Simulation summary

Compound & System & Method & Remark & Initial-state contribution to the F 1s core-level shift relative to F bonded to W in gas-phase WF$_6$ [eV] \\
\hline
(SH + H)/Ge(100)-(2×1) (one pair per dimer, all SH on one side of the row) & F atom (in F5W; bonded to W; F-W 1.88 Å; one of 4 alike) of the adsorbed product of the step S-H* + WF6 → S-WF5* + HF, adsorbed at an areal density of 0.78/nm² & r2SCAN ΔSCF on r2SCAN+rVV10 geometries & not checked against measurements; the product may have lower forms & -1.01 \\
zinc-blende ZnS(110) at one H$_2$S per top Zn, of which 1/3 have split into SH and H & F atom (in F5W; bonded to W; F-W 1.88 Å) of the adsorbed product of the step S-H* + WF6 → S-WF5* + HF, adsorbed at an areal density of 0.82/nm² & r2SCAN ΔSCF on r2SCAN+rVV10 geometries & not checked against measurements; the surface is metastable, as it has a lower form; the product may have lower forms & -2.29 \\